Simulation summary

Ag₃Co₃Sb₄ (Pm)
functional: r2SCAN+rVV10
remark: the magnetic order is undecided
magnetic moment: 0.00 μB per atom

Co₃VY (P-3m1)
functional: DFT-r2SCAN
remark: the magnetic order is undecided
magnetic moment: 0.45 μB per atom

LaScB₆H₂₄ (Fm-3)
functional: DFT-r2SCAN
magnetic moment: 0.00 μB per atom

NbLi₄O₅ (P-1)
functional: DFT-r2SCAN
magnetic moment: 0.00 μB per atom

ZnBiLaO₄ (P2₁/c)
functional: r2SCAN+rVV10
magnetic moment: 0.00 μB per atom

V₂Nb₁₃O₁₅ (P4/mmm)
functional: DFT-r2SCAN
magnetic moment: 0.00 μB per atom

Ga₉Au₂Y₃ (Immm)
functional: DFT-r2SCAN
magnetic moment: 0.00 μB per atom

Al₂Mn₃MoC₂ (P3m1)
functional: DFT-r2SCAN
remark: the magnetic order is undecided
magnetic moment: 0.00 μB per atom

MgRu (P4/nmm)
functional: DFT-r2SCAN
magnetic moment: 0.00 μB per atom

SnPb₅O₈ (P2/m)
functional: r2SCAN+rVV10
magnetic moment: 0.00 μB per atom

Fe₄NaN₄ (P1)
functional: DFT-r2SCAN
magnetic moment: 0.00 μB per atom

Fe₃Ge₂ (R-3m)
functional: DFT-r2SCAN
magnetic moment: 0.00 μB per atom
measured: Fe1.5Ge (alloy, Ni2In type, P63/mmc): saturation moment per atom 0.84 μB